Crystal; Space group; Case; Functional; Remark; Result
a-HfO2 with a surface OH coverage of 6.7 per nm²; -; "(cyclopentadienyl)trimethoxohafnium adsorbed on a full inhibitor layer of bis(dimethylamino)dimethylsilane (bound by SiMe2(NMe2)2 + H* → SiC4H12N* + C2H7N; 1.7 per nm²), 1.19 nm² supercell"; transition-state theory on r2SCAN+rVV10; "not checked against measurements; one patch of a glass that a learned potential made; with estimated vibrations"; "Ea(molecular desorption, 250 °C) in the Arrhenius rate law 0.74 eV; log10 of the attempt frequency for molecular desorption in s⁻¹ at 250 °C 18.3; 150 °C rate constant for desorption as the intact molecule, as log10(k/s⁻¹) 9.5; 250 °C rate constant for desorption as the intact molecule, as log10(k/s⁻¹) 11.2; 350 °C rate constant for desorption as the intact molecule, as log10(k/s⁻¹) 12.3"
gas-phase dissociation Rh(hfac)(CO)⁺ → Rh(CO) + hfac⁺ (rearranged); -; hfac: hexafluoroacetylacetonato; ωB97M-V//ωB97X-D3(BJ); not checked against measurements; D(0 K) 5.20 eV
neutral N atom interacting with a neutral Ta atom in vacuum; -; b = 0 trajectory on the lowest electronic state found, as a function of relative translational energy; scalar-relativistic r2SCAN; "not checked against measurements; lacks spin-orbit coupling, which matters here"; "minimum approach distance at an energy of 1 eV 1.304 Å; minimum approach distance at an energy of 3 eV 1.270 Å; minimum approach distance at an energy of 10 eV 1.184 Å; minimum approach distance at an energy of 30 eV 1.045 Å; minimum approach distance at an energy of 100 eV 0.848 Å"
amorphous oxide of In and Zn in the atomic ratio 1:5; -; "O atom (bonded to 1 In and 3 Zn; 3.33 Å from the defect) at interstitial H (charge -1; as a hydroxyl; nearest metals Zn at 2.3 Å, Zn at 2.3 Å, Zn at 2.6 Å, Zn at 2.7 Å and Zn at 2.9 Å)"; LAK on r2SCAN geometries; "such values missed their lab check; a learned potential made the glass; it may ionize in a larger cell; metals trap two of the electrons, and in HSE06 such forms are almost never as stable as charge +1"; ¹⁷O NMR quadrupolar coupling parameter C_Q 2.64 MHz
amorphous InGaZnO4 generated with a cooling rate of 3 K/ps; -; "O atom (bonded to 1 In, 1 Ga and 1 Zn; to 1 In, 1 Ga and 2 Zn without the defect; 2.52 Å from the defect) at an O vacancy (charge +2; the missing O was bonded to 1 In, 1 Ga and 2 Zn; nearest metals Ga at 1.9 Å, In at 2.1 Å, Zn at 2.5 Å, Zn at 2.5 Å and In at 3.7 Å)"; r2SCAN; "not checked against measurements; a learned potential made the glass; without the cell's charged background, about 0.2 eV higher per unit of positive charge; with the core hole its sign may differ"; "O 1s BE shift (initial state only) vs. mean O BE of the defect-free film 0.74 eV; O 1s binding energy shift in the initial-state approximation, relative to the same atom without the defect 0.34 eV"
Cu2O(100) with 5.6 bridging OH per nm² (a model of copper's native oxide); -; "reaction O-H* + Ru(tmm)(CO)3 → O-Ru(CO)3(tmm·H)* (Ru(tmm)(CO)3 = tricarbonyl(trimethylenemethane)ruthenium) at a full inhibitor layer of bis(dimethylamino)dimethylsilane (bound by SiMe2(NMe2)2 + H* → SiC4H12N* + C2H7N; 1.4 per nm²), less one molecule per cell,, 1.43 nm² cell"; HSE06-D3(BJ)//r2SCAN+rVV10; not checked against measurements; "TS energy relative to separated reactants 0.23 eV; surface reaction barrier starting from the adsorbed state 1.01 eV; inhibitor-induced shift in transition-state energy (inhibited minus uninhibited surface, each at its best site) -0.08 eV; ΔE_rxn (separated reactants → adsorbed products) -0.25 eV"
pseudomorphic Zr on bare TiN(100); -; 2 monolayers; r2SCAN+rVV10; -; "E_vac − EF 4.14 eV; d_min(first layer–N_sub) 2.28 Å; size of the outermost atomic layer's Hirshfeld spin moment, per atom 0.48 μB; top-layer εd relative to EF 1.59 eV"
TiSi2; Fddd; F_i, axes labelled so that c > b > a; r2SCAN + defect scattering theory; "not checked against measurements; a host atom left its site as it relaxed"; "direction-averaged residual resistivity per atomic percent in the dilute limit 22.2 μΩ cm per at.%; dilute-limit defect resistivity per at.% for current along a 17.9 μΩ cm per at.%; Δρ0,b/c in the dilute limit 22.9 μΩ cm per at.%; residual resistivity increase per at.% of defects along [001], dilute limit 25.9 μΩ cm per at.%"
fcc Ir symmetric tilt Σ5 (210)/[001] GB with N solute; -; one solute per 0.83 nm² of boundary area; RPBE; the same calculation in r2SCAN missed its lab check; segregation energy at the most stable site, relative to an interstitial site in bulk Ir (negative = favorable segregation) -1.12 eV
amorphous InGaZnO_x (In/Ga/Zn molar ratio 1/1/4); -; "Zn atom (bonded to 4 O; 3.50 Å from the defect) at interstitial H (charge -1; as H on metal; nearest metals Zn at 1.7 Å, Zn at 1.7 Å, In at 2.8 Å, Ga at 3.0 Å and Zn at 3.4 Å)"; HSE06 on r2SCAN geometries; "such values missed their lab check; a learned potential made the glass; usually not the lowest form at this charge; the sign means little, as η is near 1"; ⁶⁷Zn quadrupole coupling constant (C_Q) 22.1 MHz
amorphous InGaZnO_x (In/Ga/Zn molar ratio 3/1/1); -; "O atom (bonded to 2 In and 1 Ga; 2.93 Å from the defect) at an O vacancy (charge +2; the missing O was bonded to 2 In and 1 Zn; nearest metals In at 2.6 Å, In at 2.6 Å, Zn at 2.9 Å, Ga at 3.1 Å and In at 3.5 Å)"; r2SCAN; "such values missed their lab check; a learned potential made the glass; includes a lasting rearrangement of the glass"; "¹⁷O NMR quadrupolar coupling parameter C_Q 4.74 MHz; ηQ 0.48"
Ag; Fm-3m; Re replacing Ag at the peak of the γ-surface path for a 1/6[11-2] displacement on (111); r2SCAN; not checked against measurements; "ΔE_seg (site adjacent to the fault plane, nearest position, negative = segregation favored) 0.072 eV; ΔE_seg (most favorable site near the fault, negative = segregation favored) 0.003 eV; change in fault energy per 1% of sites, estimated for a dilute random solid solution 3.6 mJ/m²"
methylated amorphous SiO2 (a model of SiOCH), with 2.8 Si-CH3 and 1.4 OH per nm², carrying the product of O-H* + Ru(EtCp)2 → O-Ru(EtCp)* + EtCpH; -; H2 adsorbed, 1.45 nm² cell, gas at 10 Pa; transition-state theory on r2SCAN+rVV10; "not checked against measurements; one patch of a glass that a learned potential made; the precursor's own reaction is doubtful; the slab may have a lower form"; log10(equilibrium coverage) of the molecularly adsorbed species at 250 °C, as a fraction of sites and with reactions neglected -5.9
bare Mo(110); -; "reaction MoO2Cl2 → MoOCl2* + O* at a full inhibitor layer of HCOOH (bound by HCOOH → CHO2* + ½ H2; 7.2 per nm²), 1.54 nm² cell, gas at 10 Pa"; transition-state theory on rev-vdW-DF2//r2SCAN+rVV10; "not checked against measurements; from a constrained structure, not a true saddle; the adsorbed precursor is ionized, so this holds only at about one per cell; with estimated vibrations"; "Arrhenius activation energy referenced to the adsorbed state at 400 °C 0.62 eV; log10 of the first-order rate constant for reaction of the adsorbed species, in s⁻¹, at 400 °C 6.8; log10 of the gross forward rate per site in s⁻¹ at 400 °C, not corrected for the reverse reaction -1.8"
C; Fd-3m; Fe_C, spin state with total moment 1 μB for defect charge +1 and 0 μB for defect charge 0; HSE06; such values missed their lab check; "reorganisation energy λ for q = +1, starting at the q = 0 equilibrium geometry 0.06 eV; SHR in charge state +1, from the geometry of charge state 0 0.53; effective harmonic phonon energy of the q = +1 potential energy curve in the +1/0 configuration coordinate diagram 119 meV; reorganisation energy λ for q = 0, starting at the q = +1 equilibrium geometry 0.07 eV; SHR in charge state 0, from the geometry of charge state +1 0.54; effective harmonic phonon energy of the q = 0 potential energy curve in the +1/0 configuration coordinate diagram 123 meV"
dissociative electron ionisation of an isolated ZrI2 molecule giving neutral ZrI, I⁺ and 2 outgoing electrons; -; -; ωB97M-V//ωB97X-D3(BJ); "not checked against measurements; includes a large, rough spin-orbit shift; a ground state's spin is unsure"; thermochemical onset at 0 K 14.12 eV
bare W(110) slab; -; "surface W atom (bonded to 10 W, and to 2 C of the adsorbate; level with the adsorbate-free surface's top heavy atom; one of 2 alike) beside intact adsorbed 3-hexyne, adsorbed at a surface density of 0.88 × 10¹⁴ per cm²"; r2SCAN ΔSCF on r2SCAN+rVV10 geometries; its lab check passed, but had no case like this; "W 4f7/2 core-electron binding energy (CEBE) from EF on a scale anchored to one measured line 31.37 eV; XPS chemical shift of W 4f7/2 from the substrate component -0.03 eV; initial-state term of ΔEB(W 4f7/2) relative to the substrate line 0.12 eV; final-state term of ΔEB(W 4f7/2) relative to the substrate peak -0.15 eV"
loss of one H atom from adsorbed CH3CH(CH3)OH to the Ru(0001) surface, leaving CH3CH(CH3)O* and H*; -; -; r2SCAN+rVV10//rev-vdW-DF2; not checked against measurements; reaction energy E_rxn, non-interacting separate adsorbates -0.89 eV
amorphous oxide of In and Zn in the atomic ratio 1:1; -; O atom (neighbours Zn at 1.91 Å (which has 4 O), In at 2.15 Å (5 O), In at 2.19 Å (6 O), In at 2.20 Å (6 O)), pristine structure from quench run 3, 1 eV line broadening, absolute energy scale set by the measured peak of ZnO; LAK with a full core hole on r2SCAN geometries; "not checked against measurements; a learned potential made the glass"; "O K-edge absorption intensity at the top of peak 1 of 2 (as a cross section) 0.97 Mb; σ_peak (O K-edge, 2nd of 2 peaks) 0.87 Mb"
an N vacancy near the interface of SiO2 on GaN(1-100); -; 1.7 Å into the GaN from interface 1, total charge +2, reaction: H in the N vacancy → the vacancy + H on a nearby anion; r2SCAN; "one path at one site in one model; may include a change elsewhere in the stack; only H's modes are counted; not checked against measurements"; "ΔZPE of the forward barrier for H -0.056 eV; ΔZPE of the forward barrier for D -0.039 eV; ZPE correction to the reverse activation energy (H) -0.178 eV; ΔZPE of the reverse barrier with deuterium -0.126 eV; ZPE correction to the reaction energy (H) 0.123 eV; ZPE(final state) − ZPE(initial state), D isotope 0.087 eV"
wurtzite GaN containing 2.08 at.% boron relative to total cations; -; cell relaxed to zero stress, single Ga47BN48 SQS, all units switched together via the layered hexagonal phase; PBEsol; "the same calculation in r2SCAN+rVV10 missed its lab check; real films switch at far lower fields"; "ideal coercive field from the steepest point of the switching energy profile, forward 36.3 MV/cm; homogeneous-switching coercive field from the path's steepest slope, backward 36.2 MV/cm"
amorphous Al2O3 with 7.2 F per nm²; -; ligand transfer F* + SiCl2(CH3)2 → Cl* + SiFCl(CH3)2, which hands Cl to a top Al atom (originally bonded to 2 O and 2 F), 1.11 nm² cell; ωB97M-V//r2SCAN+rVV10; "r2SCAN+rVV10 missed its lab check on barriers; one patch of a glass that a learned potential made; the barrier may be largely the molecule's release from another site; the surface is metastable, as it has a lower form"; "E(TS) − E(adsorbed state) 0.81 eV; TS energy relative to separated reactants 0.02 eV; reverse activation energy from the adsorbed products 0.97 eV"
Ni5Ge3; C2/c; r²SCAN geometry, cell setting with c < b < a; r2SCAN + Boltzmann transport with a constant mean free path; "this method missed its lab check; the bands' parts of the mean Hall coefficient nearly cancel, so unequal scattering could change even its sign"; ordinary ⟨RH⟩ (295 K, B → 0, orientation average) 0.489 ×10⁻¹⁰ m³/C
gas-phase dissociative electron attachment e⁻ + CrO2HEt → CrO2H + C2H5⁻; -; -; B2GP-PLYP-D3(BJ)//ωB97X-D3(BJ); "not checked against measurements; the double hybrid and the other functionals disagree; spin-contaminated"; thermochemical onset at 0 K 5.21 eV